DFT results

## α-cristobalite SiO2(101) with 4.9 single silanols per nm², then modified (OH replaced by Cl: 1.2 per nm²), recoil ejection of Si from the surface, kick along the outward normal to the Si atom, which has 4 Si-O bonds to the surface and lies 2.77 Å below the highest atom, 1.63 nm² cell at 0 K, one trajectory after a recoil of 30.48 eV
r2SCAN molecular dynamics results
out-of-plane kinetic energy of the silicon atom at 3.81 fs: 26.45 eV
out-of-plane kinetic energy of the silicon atom at 7.98 fs: 21.85 eV
out-of-plane kinetic energy of the silicon atom at 11.64 fs: 19.76 eV
out-of-plane kinetic energy of the silicon atom at 16.37 fs: 15.46 eV
out-of-plane kinetic energy of the silicon atom at 21.75 fs: 11.96 eV
out-of-plane kinetic energy of the silicon atom at 27.96 fs: 8.51 eV

## bare NiSi(010), in the setting Pnma, whose b is the shortest axis, recoil ejection of Si from the surface, kick along the outward normal to the Si atom, which has 4 Si-Ni and 1 Si-Si bonds to the surface and lies 0.01 Å below the highest atom, 1.13 nm² cell at 0 K, one trajectory after a recoil of 7.208 eV
r2SCAN molecular dynamics results
out-of-plane kinetic energy of the silicon atom at 77.07 fs: 0.86 eV
out-of-plane kinetic energy of the silicon atom at 102.76 fs: 0.46 eV
out-of-plane kinetic energy of the silicon atom at 135.76 fs: 0.23 eV